| formula | symmetry | case | theory | remark | result | measured |
|---|---|---|---|---|---|---|
| K3GeSe3 | C2/m | -3.6% biaxial strain in the (010) plane | r2SCAN meta-GGA | without LO-TO splitting | top optical phonon 307 cm⁻¹ | - |
| rock-salt GaN | Fm-3m | +1% uniaxial strain along [001] | r2SCAN meta-GGA | - | density 7.349 g/cm³; mean distance to the nearest neighbour 2.106 Å; shortest distance from N to its first shell of neighbours 2.106 Å; longest distance from N to its first shell of neighbours 2.133 Å; mean transverse strain -0.314 % | unstrained GaN (hexagonal, P63mc): density 6.07 g/cm³ |